Computed values

tetragonal KAgO(110) on top of tetragonal MgF$_2$(101) | r²SCAN+rVV10 with HSE06 band edges | valence offset (film less substrate) 3.49 eV | conduction offset (film less substrate) -3.18 eV